Calculations on SnSi3C4 in P3m1 (+3% biaxial strain in the (0001) plane) with LAK yield an average volume per atom of 13 Å^3/atom.